First-principles data

According to DFT-PBEsol, a (0 1 0)-oriented surface of tantalum(V) oxide (Cmmm, No. 65) (13.0 Å film) has an ionisation energy of 5.64 eV.